Within DFT (r2SCAN), polar o-ZrO2 co-doped on the cation sublattice with La (12.5%) and W (6.25%) (zero stress, single Zr26La4W2O64 SQS, single domain, axis 1 ∥ long axis, axis 3 ∥ P (fluorite reference)) (remark: not checked against measurements) is found to have an elastic constant C44 of 66 GPa, an elastic constant C55 of 51 GPa and an elastic constant C66 of 84 GPa. Within HSE06 ΔSCF on r²SCAN geometries, the nearest metal to an H on metal at interstitial H (charge -1) in amorphous oxide with a metal composition of In:Ga:Zn = 2:1:1 (remark: not checked against measurements; a learned potential made the glass; without the cell's charged background, about 0.2 eV higher per unit of positive charge; some sites include a lasting rearrangement of the glass; most sites probably have a lower form) is found to have a Ga 2p binding energy minus its mean value in the defect-free film (averaged over 8 Ga sites) of -0.15 eV, a Ga 2p BE shift vs. the defect-free film's Ga mean (lowest of 8 Ga sites) of -0.88 eV and a Ga 2p core-level binding energy shift relative to the Ga average in the defect-free film (maximum over 8 sites where the atom is Ga) of 0.26 eV. Within harmonic transition-state theory on r²SCAN+rVV10//rev-vdW-DF2, RuCl2(CO)3* → RuCl(CO)3* + Cl* on Ru(0001) precovered with 15.7 Zn/nm² (simulation cell of 1.02 nm² in the surface plane) (remark: the same calculation in rev-vdW-DF2 missed its lab check on clean surfaces' barriers; may be too fast, as any rise to the separated fragments isn't counted) is found to have a log10 of the reactive sticking coefficient at 300 °C of 0.0. Within DFT (r2SCAN), P21/c ZrO2 with 6.25% of the cations replaced by Mg and 12.5% by Ta (σ = 0, single SQS configuration, Zr26Ta4Mg2O64) (remark: not checked against measurements) is found to have an energy referenced to the polar Pca21 structure of -60.2 meV per formula unit. Within LDA on r²SCAN+rVV10 geometries, a shorted capacitor of wurtzite ZnO (0001) between Zr-ended ZrN(111) electrodes (8 cation planes thick, rock-salt ZrN strained to fit the film, single domain) (remark: not checked against measurements; an interface reacted; sensitive to the k-mesh; a band edge is near the Fermi level in r2SCAN+rVV10, so carriers may spill into the film) is found to have an out-of-plane E-field in the film (negative if depolarizing) of -0.1 MV/cm. Within DFT (r2SCAN), SiGe (F-43m) at a substitutional Be doping level of 7.3×10²⁰ cm⁻³ (Ge-site dopant fraction x = 3.12%) (chemically ordered alloy, periodic neutral impurities, r2SCAN lattice of the undoped host, spin-orbit coupling neglected) (remark: not checked against measurements) is found to have a depth of the Fermi level below the VBM of 0.428 eV and a distance of the Fermi level below the bottom of the conduction band of 1.119 eV. A surface O atom (bonded to Ta, and to Hf of the adsorbate; level with the adsorbate-free surface's top heavy atom) beside the adsorbed product of the step O-H* + O-Hf(NEtMe)3* → (O)2Hf(NEtMe)2* + HNEtMe (earlier: Hf(NEtMe)4 binds at O-H and loses NEtMe as HNEtMe) on amorphous Ta2O5 with 4.7 OH per nm² (coverage 0.79 per nm²) was studied in r²SCAN+rVV10 (remark: one small patch, and a learned potential made the glass; the surface is metastable, as it has a lower form; the product may have lower forms), where its O–Ta bond length equals 1.87 Å and its oxygen–hafnium bond distance to the adsorbate equals 2.05 Å. Ga on Si's site next to interstitial Cu in α-quartz SiO2 (space group P3221) (charge +1, spin 1/2, about C1 symmetry, nucleus: Ga with 4 O at 1.74 to 1.91 Å, part of the defect, 2.8 Å from the atom with the most spin) was studied in PBEsol on HSE06 geometries (remark: the sign means little, as η is near 1), where its e²qQ/h for ⁶⁹Ga equals 47.1 MHz. Within PBEsol ΔSCF on r²SCAN+rVV10 geometries, a surface O atom (bonded to H and 2 Ti; donating an H bond to O; 1.2 Å below the adsorbate-free surface's top heavy atom; one of 2 alike) beside the adsorbed product of the step O-H* + Zr(NMe2)4 → O-Zr(NMe2)3* + HNMe2 on anatase TiO2(001) hydroxylated to 4.7 terminal OH groups/nm² (at a coverage of 0.78/nm²) (remark: its lab check passed, but had no case like this; the real surface's full reconstruction is left out; the product may have lower forms) is found to have an O 1s binding energy (referenced to the vacuum level of the adsorbate-free surface, calibrated to one measured line) of 536.55 eV and an oxygen 1s core-electron binding energy shift (ΔCEBE) from the same level in the substrate of 0.87 eV. Within r²SCAN+rVV10//rev-vdW-DF2, the elementary step NH3* → NH2* + H* on the Ir(111) surface precovered by 2.5 Me-amd nm⁻² (1.61 nm² cell, Me-amd: N,N'-dimethylacetamidinate) (remark: the same calculation in rev-vdW-DF2 missed its lab check on clean surfaces' barriers; any barrier to entering the layer is left out) is found to have a transition-state energy referenced to the vapor-phase reactant of 0.19 eV. An O atom (of a hydroxyl; neighbours Zn at 1.99 Å (which has 4 O), In at 2.17 Å (6 O), Ga at 2.27 Å (5 O); H at 0.982 Å; 0.98 Å from the defect) at interstitial H (charge +1; as a hydroxyl; nearest metals Zn at 2.3 Å, Ga at 2.6 Å, Ga at 2.7 Å, In at 2.9 Å and Zn at 2.9 Å) in amorphous oxide with a metal composition of In:Ga:Zn = 1:1:4 was studied in LAK on r²SCAN geometries (remark: such values missed their lab check; a learned potential made the glass), where its nuclear quadrupole coupling constant C_Q of ¹⁷O equals -5.23 MHz and its EFG tensor asymmetry equals 0.44. Within optB88-vdW//rev-vdW-DF2, the reaction AlH3(N(CH3)3)* → AlH2(N(CH3)3)* + H* on Al/Sc-terminated Al3Sc(111) precovered with 3.4 N(CH3)2 per nm² (1.16 nm² cell) (remark: the same calculation in rev-vdW-DF2 missed its lab check on clean surfaces' barriers; the layer rearranges into a higher form than its reference, and a lower one may exist; an adsorbed state may be short-lived) is found to have an activation energy (E_a) relative to the adsorbed reactant state of 0.11 eV. Within optB88-vdW//rev-vdW-DF2, C adatom on the Al-terminated (10-11) surface of Ni2Al3 (remark: the same calculation in rev-vdW-DF2 missed its lab check) is found to have a formation energy with CH4(g) and H2(g) as reference states of 0.99 eV. Within PBEsol ΔSCF on r²SCAN+rVV10 geometries, a surface O atom (bonded to 2 H and Zn; donating 2 H bonds to O; 0.6 Å above the adsorbate-free surface's top heavy atom) beside intact adsorbed hexafluoroacetylacetone (enol) on ZnO(0001) (wurtzite, hydroxylated, 5.6 bridging OH/nm²) (at a coverage of 0.92/nm²) (remark: its lab check passed, but had no case like this; the slab has an unscreened polarization field; the slab's own field lowers the top's lines by roughly 0.2 eV against the substrate's; a bond of the surface opens) is found to have an O 1s binding energy (referenced to the vacuum level of the adsorbate-free surface, calibrated to one measured line) of 535.72 eV and an oxygen 1s core-electron binding energy shift (ΔCEBE) from the same level in the substrate of 2.19 eV. O-site C with added H close to the a-HfO2/a-InGaZn4O7 interface (6.2 Å from interface 1 on the amorphous InGaZn4O7 side) was studied in hybrid DFT (HSE06) (remark: one site in one model; shallow levels aren't counted; includes a wider rearrangement of the stack), where its stable charge state across the a-InGaZn4O7 band gap equals 7 e. Within BEEF-vdW on rescaled rev-vdW-DF2 geometries, N out-diffusion at the Ti(0001) surface (1.9 N atoms/nm², from the lowest-energy site at a depth of 2.15–4.3 Å to the lowest-energy site within 2.15 Å below the surface) (remark: the same calculation in rev-vdW-DF2 missed its lab check; magnetic, but relaxed without spin) is found to have an overall activation barrier E_a (not ZPE-corrected) of 2.14 eV. Within PBEsol on r²SCAN geometries, La migration by the vacancy mechanism in Ti2AlN (space group P63/mmc) (on Al's site, paired with a vacancy of Al) (remark: not checked against measurements) is found to have a solute–vacancy binding enthalpy at 0 K (positive when the pair is bound) of 1.05 eV. Within DFT (r2SCAN), TiSi2 (space group Cmcm) (C49 structure, axes a < c < b, in tension along [010], other stresses relaxed) is found to have a strain energy at 1% tensile strain of 0.8 meV per atom, a strain energy at 2.5% tensile strain of 4.6 meV per atom, a strain energy at 5% tensile strain of 17.4 meV per atom, a strain energy at 7.5% tensile strain of 37.1 meV per atom, a strain energy at 10% tensile strain of 62.9 meV per atom and a strain energy at 12.5% tensile strain of 94.0 meV per atom. N on O's site in ZrSiO4 (space group I41/amd) (net spin 1 μB at charge 0 and 0 μB at charge -1) was studied in HISS (remark: this method missed its lab check), where its charge-state transition level (0/-1) referenced to the VBM equals 3.24 eV and its charge-state transition level (0/-1) under the CBM equals 4.18 eV. Within optB86b-vdW on r²SCAN geometries, Rh migration by the vacancy mechanism in TaB2 (space group P6/mmm) (on Ta's site, paired with a vacancy of Ta) (remark: the same calculation in r2SCAN missed its lab check) is found to have an E_a for diffusion at constant c_v of 4.58 eV. Within DD-r²SCAN + one-dimensional multiphonon theory with HSE06 coupling, Ca on Al's site next to interstitial H in wurtzite AlN (space group P63mc) (net spin 1 μB at charge +1 and 0 μB at charge 0) (remark: from an extrapolated curve; such values missed their lab check badly, and real capture can be far faster) is found to have a direct MPE hole capture cross section at 300 K (initial charge 0) of 1.1e-14 cm². Within r²SCAN+rVV10, the ligand transfer F* + Al(CH3)3 → CH3* + AlF(CH3)2, which hands CH3 to a top Hf atom (originally bonded to 5 F and 3 O; already with 1 CH3 in place of as many F) on surface-fluorinated monoclinic HfO2(-111) (F coverage: 18.3 atoms/nm²) (lateral cell area of 1.31 nm²) (remark: not checked against measurements; a surface atom is also pulled from its site; the product has a lower form; the starting surface has a lower form; the surface is metastable, as it has a lower form) is found to have a reaction energy from the separated reactants to the separated products of 1.14 eV and a desorption energy of the product molecule of 2.61 eV. Within r²SCAN+rVV10, initially bare tetragonal SrTiO3(001), TiO2-ended, after replacing 2.5 O per nm² by S (lateral cell area of 1.21 nm²) (remark: a rebuilt layer, which a real surface needn't reach) is found to have a mean Bader charge before modification of surface Sr bonded to 1 S of the added atoms of 1.62 e, a mean QTAIM (Bader) atomic charge of surface Sr in the modified surface, 1 added S attached of 1.60 e, a d_bb(Sr–O), mean over intact back bonds, before modification, surface Sr bonded to 1 added S of 2.700 Å and a d_bb(Sr–O), mean over intact back bonds, after modification, surface Sr bonded to 1 added S of 2.707 Å. Within rev-vdW-DF2, H on NiSi2(111), Si-terminated and precovered with 7.8 H adatoms/nm² (simulation cell of 1.15 nm² in the surface plane) (remark: this method missed its lab check on clean surfaces) is found to have a ΔE_f (vs. H2(g)) of 0.09 eV and a shift in adsorption energy vs. the clean surface (positive if weaker) of 0.37 eV.